{"formula": "CaYAlHfO6(112) slab", "sg": "No. 2", "xc": "DFT (r2SCAN)", "E_surf [J m-2]": 1.51}